{"formula": "a-InGaZnO₄", "case": "O atom (bonded to 4 In; 3.50 Å from the defect) at an O vacancy (charge +2; the missing O was bonded to 1 In and 2 Zn; nearest metals In at 2.2 Å, Zn at 2.4 Å, Zn at 2.5 Å, Ga at 2.7 Å and Ga at 2.8 Å)", "xc": "HSE06 on r2SCAN geometries", "remark": "such values missed their lab check; a learned potential made the glass", "¹⁷O quadrupole coupling C_Q (eQV_zz/h) [MHz]": 4.02}
{"formula": "non-crystalline In–Ga–Zn oxide with [In]:[Ga]:[Zn] = 1:2:1", "case": "O atom (bonded to 2 Ga and 1 Zn at 1.82 to 2.02 Å), melt-quench model no. 3, without defects", "xc": "HSE06 on r2SCAN geometries", "remark": "such values missed their lab check; a learned potential made the glass", "¹⁷O quadrupole coupling C_Q (eQV_zz/h) [MHz]": 5.05}
{"formula": "amorphous In-Ga-Zn oxide (In:Ga:Zn = 5:1:6)", "case": "O atom (of a hydroxyl; neighbours Zn at 2.03 Å (which has 4 O), Ga at 2.08 Å (5 O), In at 2.51 Å (5 O); H at 0.978 Å; 0.98 Å from the defect) at interstitial H (charge -1; as a hydroxyl; nearest metals Zn at 2.4 Å, Ga at 2.5 Å, Zn at 2.6 Å, In at 2.8 Å and In at 3.0 Å)", "xc": "HSE06 on r2SCAN geometries", "remark": "such values missed their lab check; a learned potential made the glass; it may ionize in a larger cell; metals trap two of the electrons, and in HSE06 such forms are almost never as stable as charge +1", "¹⁷O quadrupole coupling C_Q (eQV_zz/h) [MHz]": -6.25, "EFG tensor asymmetry": 0.41}